First-principles data

Q: What does r2SCAN molecular dynamics give for the recoil ejection of Si from the surface of bare Si(100), with buckled dimers (p(2×2)) (kick along the outward normal to the Si atom, which has 3 Si-Si bonds to the surface and is outermost, 1.18 nm² cell at 0 K, one trajectory after a recoil of 8.431 eV)?
A: The potential energy change at 76.47 fs is 6.35 eV, the potential energy change at 93.85 fs is 6.64 eV and the potential energy change at 112.26 fs is 6.86 eV.

Q: What does HSE06 on r2SCAN geometries give for a Ga atom (bonded to 4 O at 1.82 to 1.93 Å) in amorphous In-Ga-Zn oxide (In:Ga:Zn = 2:2:1) (defect-free, quenched sample 2) (remark: such values missed their lab check; a learned potential made the glass)?
A: The C_Q (e²qQ/h) of ⁷¹Ga is -17.9 MHz.

Q: What does LDA give for polar orthorhombic (Pca21) HfO2 with Mg on 3.12% of the cation sites and compensating vacancies on 1.56% of the O sites ((001) film, -3% biaxial strain, Hf31MgO63 SQS cell, homogeneous polarization switching with polar and spacer layers interchanged) (remark: not checked against measurements)?
A: The energy barrier to polarisation reversal, ΔE_b is 78.4 meV per formula unit, the ΔE between final and initial polarization states, E_final − E_initial, with dopants kept on their original sites is 30.2 meV per formula unit and the ½ΔP on switching, c-axis component is 60.9 μC cm⁻².

Q: What does binary-encounter-Bethe (BEB) theory on Hartree-Fock orbitals with an ωB97M-V threshold give for gaseous Mo(CO)4(PMe3) (name: tetracarbonyl(trimethylphosphine)molybdenum) (remark: not checked against measurements; Hartree-Fock's electronic state may differ from DFT's)?
A: The electron-impact TICS at 8 eV is 0.304 Å², the electron-impact TICS at 10 eV is 1.52 Å², the electron-impact TICS at 12 eV is 2.78 Å², the electron-impact TICS at 15 eV is 4.71 Å², the electron-impact TICS at 20 eV is 9.57 Å² and the electron-impact TICS at 30 eV is 18.2 Å².

Q: What does r2SCAN+rVV10 give for AlMe3 adsorbed on Co(0001), with a full layer of H in fcc hollows (undissociated, 1.19 molecules/nm²)?
A: The adsorption-induced deformation energy of the surface is 0.02 eV, the distortion energy of the adsorbate, E_dist,ads is 0.06 eV, the interaction energy of the strained adsorbate and surface in the distortion/interaction analysis is -0.67 eV and the non-local van der Waals contribution to the adsorption energy is -0.40 eV.

Task: estimate the r2SCAN result for an O atom (bonded to 2 Ga and 1 Zn; 2.56 Å from the defect) at interstitial H (charge +1; as a hydroxyl; nearest metals Ga at 2.3 Å, Ga at 2.7 Å, In at 2.8 Å, Zn at 2.9 Å and In at 3.0 Å) in InGaZnO4 quenched into the amorphous state at 3 K ps⁻¹ (remark: such values missed their lab check; a learned potential made the glass; includes a lasting rearrangement of the glass).
Answer: NQCC C_Q for ¹⁷O 4.60 MHz and EFG asymmetry parameter η 0.60

Q: What does LDA give for wurtzite ZnO with Be on 8.33% of the cation sites ((0001) film at -2% biaxial strain, one quasi-random Zn44Be4O48 cell) (remark: the same calculation in r2SCAN+rVV10 missed its lab check)?
A: The ε∞ (E ⊥ c) is 4.64 and the ε_∞ parallel to c is 4.83.

Q: What does ωB97X-D3(BJ) give for gaseous Ru(EtCp)Me(CO) (name: carbonyl(ethylcyclopentadienyl)(methyl)ruthenium)?
A: The shortest centre–ligand Ru–C bond distance is 1.874 Å, the maximum Ru–C distance (central atom to ligand) is 2.257 Å, the ∠C–Ru–C is 92 °, the smallest C-Ru-EtCp angle is 127 degrees and the largest C-Ru-EtCp angle is 131 degrees.